Simulation summary

r2SCAN predicts that the As vacancy at the As core of the Lomer edge dislocation in GaAs (space group F-43m) (Burgers vector 1/2⟨110⟩, line along ⟨110⟩, glide plane (001), core structure: 5/7 ring, one defect per 16.0 Å of line) (remark: not checked against measurements; the crystal between the cell's cores is strongly sheared) has a +1/-1 charge-state transition energy in the bulk crystal, away from the dislocation, referenced to the bulk valence band edge of 0.57 eV and a -1/-3 charge-state transition energy in the bulk crystal, away from the dislocation, referenced to the bulk valence band edge of 0.81 eV.
r2SCAN predicts that interstitial Ge at the 30° Shockley partial in Si (space group Fd-3m) (Burgers vector 1/6⟨112⟩, line along ⟨110⟩, glide plane (111), core structure: glide set, with its core atoms paired along the line, one defect per 15.4 Å of line) (remark: not checked against measurements) has a (+1/0) transition level above the bulk valence band maximum for the defect at the dislocation core of 0.30 eV and a +2/0 charge-state transition energy in the bulk crystal, away from the dislocation, referenced to the bulk valence band edge of 0.42 eV.
r2SCAN predicts that S on P's site at the perfect screw dislocation in cubic indium phosphide (InP) (space group F-43m, No. 216) (Burgers vector 1/2⟨110⟩, line along ⟨110⟩, core structure: glide set, reconstructed with a double period, one defect per 16.7 Å of line) (remark: not checked against measurements) has a (+1/-1) transition level above the bulk valence band maximum for the defect at the dislocation core of 0.81 eV.